First-principles data

When the reaction Ru(dmbd)(CO)3* + O* → Ru(dmbd)(CO)2* + CO2* on Ru(0001) precovered with 7.5 O per nm² (1.59 nm² cell, dmbd: 2,3-dimethylbutadiene) is calculated with harmonic transition-state theory on RPBE//rev-vdW-DF2 (remark: an adsorbed state may be short-lived; the barrier may be too high, as the path starts above the reactants' lowest state; only an estimate, as no saddle converged; may be too fast, as any rise to the separated fragments isn't counted), the log10 of the forward rate constant in s⁻¹ (200 °C, per site at unit coverages) is -13.2, the log10 of the forward rate constant in s⁻¹ (300 °C, per site at unit coverages) is -8.4 and the log10 of the forward rate constant in s⁻¹ (400 °C, per site at unit coverages) is -5.1.
We ran harmonic transition-state theory on optB88-vdW//rev-vdW-DF2 on c-[C(CH2)CHCHCHCHCH]* + O* → c-[C(CH)CHCHCHCHCH]* + OH* on Mo(110) (remark: the same calculation in rev-vdW-DF2 missed its lab check on barriers) and found that its log10 of the forward rate constant in s⁻¹ (200 °C, per site at unit coverages) is -2.8, its log10 of the forward rate constant in s⁻¹ (300 °C, per site at unit coverages) is -0.1, its log10 of the forward rate constant in s⁻¹ (400 °C, per site at unit coverages) is 1.8 and its log10 of the backward rate constant in s⁻¹ (300 °C, per site at unit coverages) is 8.9.